DFT results

Ta2O5 (C2/m, #12) | r²SCAN+rVV10 | formation energy: -3.1 eV per atom [experiment: Ta2O5 (phase not stated): formation enthalpy = -488.8 kcal/mol (298 K, combustion calorimetry)]
Ga2Te3 (Fd-3, #203) | r²SCAN+rVV10 | volume per atom: 35 Å³ per atom
WF4 (P-1, #2) | r2SCAN | calculated E_gap: 0.9 eV
Al4ZnSiAs6 (I-42d, #122), (110) surface | r2SCAN | specific surface energy: 0.8 J/m2